Simulation summary

crystal & space group & method & remark & ΔE$_f$ [eV/atom] & experiment \\
\hline
TaSi2 & Cmcm & RPA@r2SCAN & - & -0.2 & TaSi2 (hexagonal, P6222): formation enthalpy = -28.5 kcal/mol (298 K) \\
SnWS$_4$ & P2/m & rVV10 & - & -0.5 & - \\
SnCdS2 & P4/mmm & HSE & doubtful: it includes the strain energy of another functional's geometry & -0.4 & - \\
AgHfVO5 & C2/c & HSE & - & -2.5 & - \\
Cu$_2$MgSiO$_4$ & C2/m & MACE-MPA-0+D3(BJ) (machine-learned potential) & - & -2.0 & - \\
Rb$_2$InSbTe$_4$ & P2/m & optB88-vdW & - & -0.7 & - \\
Pb$_2$GeSn & R$\bar{3}$m & r2SCAN+SOC & - & 0.2 & - \\
Ti$_6$AgSn & P$\bar{6}$m2 & HSE & doubtful: it includes the strain energy of another functional's geometry & -0.1 & - \\
KNaLiP & R3m & TPSS & doubtful: it includes the strain energy of another functional's geometry & -0.4 & - \\
TiP$_2$S$_6$ & R3 & r2SCAN+D3(BJ) & - & -0.8 & - \\
HgGa$_4$Sb$_4$Te & R3m & mBEEF & doubtful: it includes the strain energy of another functional's geometry & -0.2 & - \\
KHg$_2$InSe$_4$ & I222 & DFT-LDA & doubtful: it relaxed to a cell whose proportions differ from the given one's by over 8% & -0.5 & - \\